DFT results

Q: What does r2SCAN+rVV10 give for Ru(EtCp)2 adsorbed on bare Si0.5Ge0.5(100), with buckled dimers (p(2×2)) (coverage 0.82 per nm², intact) (remark: partly dissociated, with a bond stretched by over 18%; one random arrangement of the alloy)?
A: The adsorbate preparation energy is 6.08 eV, the adsorbate-slab interaction energy, excluding deformation energies is -8.73 eV and the ΔE$_c$,nl on adsorption (nonlocal dispersion term) is -0.87 eV.